crystal  case  method  remark  interaction energy at a separation of 1.5 Å [eV]  interaction energy at a separation of 1.6 Å [eV]  interaction energy at a separation of 1.8 Å [eV]  interaction energy at a separation of 2 Å [eV]
an isolated pair of neutral S and Ta atoms  lowest electronic state found, relative to the separate atoms  scalar-relativistic PBE0  not checked against measurements; lacks spin-orbit coupling, which matters here  8.731  2.815  -3.425  -5.467